{"compound": "hafnium platinum sulfide (HfPtS4)", "space_group": "P2/m", "method": "PBE+D3(BJ)", "electron effective mass m* [mₑ]": 0.43}